Simulation summary

Calculations on monoclinic Ba2P7I (No. 11) with r2SCAN meta-GGA yield a shear modulus of 16 GPa and a Young's modulus of 42 GPa.
With r2SCAN meta-GGA, we obtain for MgCr7Rh2 (P4/mmm) a shear modulus of 97 GPa and a Young's modulus of 232 GPa.
With r2SCAN meta-GGA, we obtain for orthorhombic BeIrGe (No. 62) a shear modulus of 102 GPa and a Young's modulus of 260 GPa.
With r2SCAN meta-GGA, we obtain for orthorhombic Eu2ReC3H (No. 71) a shear modulus of 69 GPa and a Young's modulus of 174 GPa.
With r2SCAN meta-GGA, we obtain for trigonal Al5MoBC3 (No. 156) (no spin) a shear modulus of 114 GPa and a Young's modulus of 281 GPa.
With r2SCAN meta-GGA, we obtain for cubic AgPt4Eu (No. 216) a shear modulus of 68 GPa and a Young's modulus of 180 GPa.
With r2SCAN meta-GGA, we obtain for rhombohedral Pt7La2 (No. 166) (no spin) a shear modulus of 62 GPa and a Young's modulus of 166 GPa.
With r2SCAN+rVV10, we obtain for cubic HgTl2Br4 (No. 227) a shear modulus of 2 GPa and a Young's modulus of 6 GPa.
With r2SCAN meta-GGA, we obtain for cubic NaAu (sodium auride) (No. 227) a shear modulus of 12 GPa and a Young's modulus of 34 GPa.
With r2SCAN meta-GGA, we obtain for hexagonal PdTiSi (No. 189) a shear modulus of 84.7 GPa and a Young's modulus of 219 GPa.
With r2SCAN+rVV10, we obtain for monoclinic CdSi4P4Te (No. 11) a shear modulus of 17 GPa and a Young's modulus of 43 GPa.
Calculations on cubic Ru2Y (No. 227) with r2SCAN meta-GGA yield a shear modulus of 29 GPa and a Young's modulus of 84 GPa.
Calculations on tetragonal Co4CeB4 (No. 137) with r2SCAN meta-GGA yield a shear modulus of 106 GPa and a Young's modulus of 276 GPa.
Calculations on hexagonal PbPdSr (No. 189) with r2SCAN meta-GGA yield a shear modulus of 25.8 GPa and a Young's modulus of 67.1 GPa.
Calculations on orthorhombic AuTm (No. 63) with DFT (PBE) yield a shear modulus of 18 GPa and a Young's modulus of 50 GPa.
With r2SCAN meta-GGA, we obtain for orthorhombic OsSeS (No. 29) a shear modulus of 132.1 GPa and a Young's modulus of 321 GPa.